Computed values

When the gas-phase ligand exchange BBr3 + BCl3 → BBr2Cl + BBrCl2 is calculated with PW6B95-D3(BJ)//ωB97X-D3(BJ) (remark: not checked against measurements), the heat of reaction ΔH at 298 K is 0.6 kJ mol⁻¹. When SiHCl₃ + SiF₄ → SiHCl₂F + SiClF₃ (gas-phase ligand exchange) is calculated with CCSD(T)//ωB97X-D3(BJ) (remark: not checked against measurements), the heat of reaction ΔH at 298 K is 7.3 kJ mol⁻¹. We ran r²SCAN+rVV10//PBE0-D3(BJ) on the gas-phase reaction CH2CCHNH2 → CH2CCNH + H2 (remark: not checked against measurements) and found that its ΔH_rxn at 298 K is 129.0 kJ mol⁻¹. When the gas-phase reaction HfCl4 + B(OH)(OSiH3)2 → Hf(OB(OSiH3)2)Cl3 + HCl (second reactant: a molecular model of boron's hydroxyl; surface modeled: silica) is calculated with CCSD(T)//ωB97X-D3(BJ) (remark: not checked against measurements; the new group bends back onto the metal, which a surface may not allow), the heat of reaction ΔH at 298 K is -8.7 kJ mol⁻¹. We ran CCSD(T)//ωB97X-D3(BJ) on the gas-phase ligand exchange TaF5 + In(CH3)3 → Ta(CH3)F4 + In(CH3)2F (remark: not checked against measurements) and found that its heat of reaction ΔH at 298 K is 49.1 kJ mol⁻¹. We ran PBE0-D3(BJ)//ωB97X-D3(BJ) on CoCl₂ + AlI₃ → CoClI + AlClI₂ (gas-phase ligand exchange) (remark: not checked against measurements) and found that its heat of reaction ΔH at 298 K is -23.6 kJ mol⁻¹.